Measurements on unstrained CdGeAs2 (chalcopyrite, I-42d) find a = 5.943, c = 11.217 Å (298 K) and a density of 5.612 g/cm³ (298 K, X-ray). r2SCAN meta-GGA predicts that chalcopyrite CdGeAs2 (I-42d) (+0.75% biaxial strain in the (001) plane) has a unit-cell edge length a of 6.029 Å, a c-axis length of 11.20 Å, a density of 5.461 g/cc, an average nearest-neighbor distance of 2.502 Å, a d_min(As–first shell) of 2.450 Å and a first-shell As bond distance (max.) of 2.659 Å.